## cubic HfN (No. 225), self-supporting film (orientation (100), thickness 1.8 nm), number of atomic layers N = 8
r2SCAN meta-GGA results
remark: this method missed its lab check on elements' work functions
Φ: 2.10 eV

## an adlayer of dmap on Al-terminated NiAl(100), 1.0 nm² cell, dmap: 1-dimethylamino-2-propoxide
rev-vdW-DF2 results
Φ(θ = 4.0 nm⁻²): 2.45 eV
q_Bader per adsorbate (average, 4.0 nm⁻²): -0.99 e

## initially clean Mo(211) after adsorption of 1.0 Br atoms per nm², lateral cell area of 0.97 nm²
RPBE//r2SCAN+rVV10 results
remark: r2SCAN+rVV10 missed its lab check on level shifts; r2SCAN+rVV10's magnetism here may be an artefact
electron work function: 4.11 eV
work function shift with respect to the unmodified surface: 0.18 eV

## initially clean Ta(110) after adsorption of 9.8 O atoms per nm², lateral cell area of 0.92 nm²
r2SCAN+rVV10 results
remark: this method missed its lab check on level shifts
electron work function: 4.75 eV
work function shift with respect to the unmodified surface: -0.20 eV

## TiSi2(C54)(001), rearranged from the bare surface, at 0.6 adsorbed I per nm², lateral cell area of 1.57 nm²
r2SCAN+rVV10 results
electron work function: 4.57 eV
work function shift with respect to the unmodified surface: 0.07 eV

## hexagonal MoP (No. 187), self-supporting film (orientation (11-20), thickness 0.65 nm), slab of 4 atomic layers, ordered N adlayer (5.6 atoms/nm²) on the top surface
r2SCAN meta-GGA results
remark: this method missed its lab check on elements' work functions; magnetic here, unlike the bulk, perhaps spuriously
WF (avg. of top and bottom faces): 4.83 eV

## adlayer of atomic Si on Al/Cu-terminated θ-CuAl2(101), simulation cell of 1.41 nm² in the surface plane
rev-vdW-DF2 results
remark: the surface itself rearranges
Φ(θ = 12.8 nm⁻²): 4.60 eV
q_Bader per adsorbate (average, 12.8 nm⁻²): -0.29 e
Φ(θ = 14.9 nm⁻²): 4.59 eV
q_Bader per adsorbate (average, 14.9 nm⁻²): -0.24 e

## initially clean Ru(10-10) after adsorption of 17.4 N atoms per nm², lateral cell area of 0.92 nm²
r2SCAN+rVV10 results
remark: a rebuilt layer, which a real surface needn't reach; r2SCAN+rVV10's magnetism here may be an artefact; this method missed its lab check on level shifts
electron work function: 5.40 eV
work function shift with respect to the unmodified surface: 0.54 eV